Compound & System & Theory & Shortest bond from adsorbate C to surface Pd [angstrom] \\
\hline
Pt(MeCp)Me3 adsorbed on bare Pd(111) & coverage 0.95 per nm², intact & rev-vdW-DF2 & 2.25 \\